First-principles data

HSE06 gives a (1 0 0)-oriented surface of Zn5NiTi2 [I4/mmm, no. 139] (5.7 Å slab) (remark: doubtful: it includes the strain energy of another functional's geometry) a surface energy of 1.55 J/m2. vdW-DF predicts that a (1 1 0)-oriented surface of PdRuTi4 [P4/mmm, no. 123] (8.6 Å slab) (remark: doubtful: it includes the strain energy of another functional's geometry) has a surface energy of 2.01 J/m2. r2SCAN-L gives a (1 0 0)-oriented surface of BiGaNi2Hf2 [I-42d, no. 122] (8.5 Å slab) (remark: doubtful: it includes the strain energy of another functional's geometry) a surface energy of 1.71 J/m2. r2SCAN gives a (0 0 1)-oriented surface of Nb2Ti3 [I4/mmm, no. 139] (14.5 Å slab) a surface energy of 1.73 J/m2. SCAN+rVV10 gives a (1 0 0)-oriented surface of HgGeSe [P2_1/m, no. 11] (15.7 Å slab) (remark: doubtful: it includes the strain energy of another functional's geometry) a surface energy of 0.32 J/m2. rev-vdW-DF2 gives a (1 0 0)-oriented surface of GaTaSc [P4/nmm, no. 129] (9.7 Å slab) (remark: doubtful: it includes the strain energy of another functional's geometry) a surface energy of 2.09 J/m2. PET-OMat-S (machine-learned potential) gives a (1 0 0)-oriented surface of Zn2Ni5As [I4/mmm, no. 139] (7.2 Å slab) a surface energy of 1.58 J/m2. HSE06 gives a (10-10)-oriented surface of In2Sc3Mg [P-3m1, no. 164] (12.9 Å slab) (remark: doubtful: it includes the strain energy of another functional's geometry) a surface energy of 1.27 J/m2. HISS predicts that a (1 0 0)-oriented surface of SnKBr3 [Cmcm, no. 63] (6.4 Å slab) (remark: doubtful: it includes the strain energy of another functional's geometry) has a surface energy of 0.18 J/m2. HSE06 predicts that a (11-20)-oriented surface of Al4InAs4Sb [R3m, no. 160] (8.3 Å slab) has a surface energy of 0.64 J/m2. HSE06 predicts that the (100) surface of Sc2Ru3In [Cmmm] (4.4 Å film) (remark: doubtful: it includes the strain energy of another functional's geometry) has a surface energy of 2.00 J/m2. HISS gives a (1 1 0)-oriented surface of GaCuPdIr [F-43m, no. 216] (4.2 Å slab) (remark: doubtful: it includes the strain energy of another functional's geometry) a surface energy of 1.77 J/m2.